Simulation summary

With HSE06 hybrid DFT, we obtain for Sn on Ga's site next to interstitial H in zinc-blende GaAs in F-43m (charge +1, spin 1/2, about C3v symmetry, nucleus: As with 4 Ga at 2.45 Å, 6.22 Å from the atom with the most spin, mean of 3 alike) (remark: this charge is never the stable one; the isotropic part lacks core polarization; in a test radical the isotropic part was over 25% off the all-electron value) a ⁷⁵As A-tensor principal value closest to zero of 13.0 MHz, a principal HFCC A(⁷⁵As), intermediate in magnitude of 13.8 MHz and a ⁷⁵As hyperfine principal component Azz (largest in magnitude) of 34.2 MHz.

With HSE06 hybrid DFT, we obtain for an iron–arsenic defect pair (Fe_Ga–As_N) in wurtzite GaN in P6_3mc (charge 0, spin 5/2, about C3v symmetry, nucleus: As with 3 Ga at 2.27 Å and 1 Fe at 2.30 Å, part of the defect, 2.3 Å from the atom with the most spin) (remark: the isotropic part lacks core polarization; in a test radical the isotropic part was over 25% off the all-electron value) a ⁷⁵As A-tensor principal value closest to zero of 61.4 MHz, a principal HFCC A(⁷⁵As), intermediate in magnitude of 61.4 MHz and a ⁷⁵As hyperfine principal component Azz (largest in magnitude) of 93.2 MHz.